Computed values

V₁₀Ru in C2/m, no. 12, -2% biaxial strain parallel to (001) / PET-OMat-S (machine-learned potential) / atomic volume 13 Å^3/atom
AuTlBr₄ in C2/m, no. 12 / HSE06 hybrid DFT / electron effective mass m* 0.58 mₑ